Within PET-OMat-S (machine-learned potential), NiSb3 (Im-3) is found to have a formation energy of -0.1 eV per atom.
Within PBEsol, orthorhombic ordered Sn0.5Si0.25Ge0.25O2 (Pmmm) is found to have a formation energy of -1.9 eV per atom.